DFT results

DFT (PBEsol) predicts that Rb2CaThO4 (space group P2/m) (biaxially strained by +1.2% in the (010) plane) (remark: without LO-TO splitting) has a top zone-centre optical mode of 513 cm-1. MEAM (force field) gives CoPd3 (space group P4/mmm) (-2% biaxial strain in the (001) plane) (remark: without LO-TO splitting) a top zone-centre optical mode of 287 cm-1. PET-OMat-S (machine-learned potential) gives Rb2TiCl2I4 (space group C2/m) (remark: without LO-TO splitting) a top zone-centre optical mode of 348 cm-1. optB88-vdW predicts that Cu2ZnPbS4 (space group I-42m) (remark: without LO-TO splitting) has a top zone-centre optical mode of 303 cm-1.